At the PET-OMAD-S (machine-learned potential) level, TiCuAl₂ (P4/mmm) shows a volume of 14.3 Å³/atom.